First-principles data

We ran PBEsol on an In monomer on Rh(110) and found that its shortest distance to an Rh atom at the transition state of the lowest-barrier hop is 2.57 Å, its height above the topmost atom of the clean surface at the saddle point of the lowest-barrier hop is 1.58 Å, its Bader charge at the saddle point of the lowest-barrier hop is 0.47 e and its magnitude of the adatom's Hirshfeld magnetic moment (spin only) at the easiest hop's transition state is 0.00 Bohr magnetons.